Crystal, Symmetry, Functional, Theoretical energy gap [eV]
Y2RhPd, Fm-3m, PBEsol, 0.00
TaNbO5, Cm, LDA, 2.63